r2SCAN predicts that ZrAuAl (Cmcm, orthorhombic) has a V/N of 18.4 Å³/atom.

r2SCAN predicts that Pb2Se3S (Fmm2, orthorhombic) has a V/N of 26.4 Å³/atom.